crystal  case  theory  remark  log10(ν / s⁻¹) of the reaction out of the adsorbed state at 250 °C  decadic logarithm of the rate coefficient in s⁻¹ for reaction out of the adsorbed state at 250 °C
a-SiO2 with a surface OH coverage of 4.1 per nm²  reaction [C2H3O2]* + RuCp2 → C5H5* + [C2H3O2]Ru(C5H5) (RuCp2 = bis(cyclopentadienyl)ruthenium) at a full inhibitor layer of acetic acid (bound by AcOH + OH* → C2H3O2* + H2O; 3.4 per nm²), less one molecule per cell,, 1.45 nm² cell, gas at 10 Pa  transition-state theory on r2SCAN+rVV10  not checked against measurements; from a constrained structure, not a true saddle; one patch of a glass that a learned potential made; the slab has a lower form; with estimated vibrations  11.6  -17.0
bare Ru(0001)  reaction Ti(NMe2)4 → Ti(NMe2)3* + NMe2* (Ti(NMe2)4 = tetrakis(dimethylamido)titanium) at a full inhibitor layer of butanethiol (bound by BuSH → C4H9S* + ½ H2; 5.7 per nm²), less one molecule per cell,, 1.57 nm² cell, gas at 10 Pa  transition-state theory on r2SCAN+rVV10  not checked against measurements; from a constrained structure, not a true saddle; with estimated vibrations  8.1  -40.0
clean tungsten (110) surface  reaction Mo(NtBu)2(NMe2)2 → Mo(NtBu)2(NMe2)* + NMe2* (Mo(NtBu)2(NMe2)2 = bis(tert-butylimido)bis(dimethylamido)molybdenum) at a full inhibitor layer of butanal (bound by butanal → C4H7O* + ½ H2; 4.0 per nm²), 1.48 nm² cell, gas at 10 Pa  transition-state theory on r2SCAN+rVV10  not checked against measurements; a structure isn't fully relaxed; from a constrained structure, not a true saddle; the inhibitors move aside, over an unknown barrier; with estimated vibrations  9.3  -34.5
a-HfO2 with a surface OH coverage of 6.7 per nm²  reaction O-[C3H9Si]* + Hf(NEtMe)4 → O-Hf(NEtMe)3* + [C3H9Si]NEtMe (Hf(NEtMe)4 = tetrakis(ethylmethylamido)hafnium) at a full inhibitor layer of (dimethylamino)trimethylsilane (bound by SiMe3(NMe2) + H* → SiC3H9* + C2H7N; 2.5 per nm²), 1.19 nm² cell, gas at 10 Pa  transition-state theory on r2SCAN+rVV10  not checked against measurements; one patch of a glass that a learned potential made; with estimated vibrations  12.6  -18.3
clean TiN(100) surface  reaction Ru(tmm)(CO)3 → Ru(tmm)(CO)2* + CO* (Ru(tmm)(CO)3 = tricarbonyl(trimethylenemethane)ruthenium) at a full inhibitor layer of butyltrihydroxysilane (bound by Si(nBu)(OH)3 → SiC4H11O3* + ½ H2; 5.6 per nm²), 1.78 nm² cell, gas at 10 Pa  transition-state theory on r2SCAN+rVV10  not checked against measurements; a surface atom is drawn up, over an unknown barrier; from a constrained structure, not a true saddle; its electronic state is in doubt; with estimated vibrations  11.3  -82.8